Ti₂Ru₃Ga [P4/mmm] by HSE06 hybrid DFT (remark: doubtful) → density of states N(E) averaged over approximately EF ± 0.2 eV 0.336 states/eV per atom
Nb2MoZn [P4/mmm], -0.75% uniaxial strain along [110] by HSE06 hybrid DFT → density of states N(E) averaged over approximately EF ± 0.2 eV 0.313 states/eV per atom, energy relative to the unstrained structure 0.591 meV per atom, uniaxial tensile stress (negative in compression) -1.657 GPa
WRuCoNi [Pmmm], +2% biaxial strain in the (001) plane by WC → density of states N(E) averaged over approximately EF ± 0.2 eV 0.771 states/eV per atom, mean carrier speed at the Fermi energy 2.654 10⁵ m/s, DOS spin polarization near EF -31.59 %, highest spin moment of any atom 0.578 μB
η-AuSn4 [Ccce] by DFT-LDA → density of states N(E) averaged over approximately EF ± 0.2 eV 0.452 states/eV per atom
Ba₄MgAl [P4/mmm] by WC+SOC → density of states N(E) averaged over approximately EF ± 0.2 eV 0.857 states/eV per atom
Sc₃AlPb [Pm3̄m] by WC → density of states N(E) averaged over approximately EF ± 0.2 eV 0.452 states/eV per atom
Rb₂NaHgF₆ [Fm3̄m], using the Rb₂NaZnF₆ cell parameters by r2SCAN meta-GGA (remark: doubtful: the average over energy may be far from the value at the Fermi level itself, and can even change the other way) → density of states N(E) averaged over approximately EF ± 0.2 eV 0.815 states/eV per atom
YTi₂Al₄ [I4/mmm] by DFT-LDA → density of states N(E) averaged over approximately EF ± 0.2 eV 1.067 states/eV per atom
Mg2B [R-3m] by OFR2 → density of states N(E) averaged over approximately EF ± 0.2 eV 0.317 states/eV per atom
MoPd3 [R-3m] by HSE06 hybrid DFT → density of states N(E) averaged over approximately EF ± 0.2 eV 0.691 states/eV per atom, mean carrier speed at the Fermi energy 5.767 10⁵ m/s
PtNiCuAl₃ [P3m1], uniaxially strained by -1.2% along [11̄00] by GGA-PBEsol → density of states N(E) averaged over approximately EF ± 0.2 eV 0.252 states/eV per atom, Drude ħω_p (rms average over x, y and z) 6.000 eV, direction-averaged ρλ 11.86 10⁻¹⁶ Ω m², uniaxial tensile stress (negative in compression) -1.695 GPa
SnCGeSi₅ [Pmm2], +2.25% [001]/[010] shear strain by DFT-LDA → density of states N(E) averaged over approximately EF ± 0.2 eV 0.076 states/eV per atom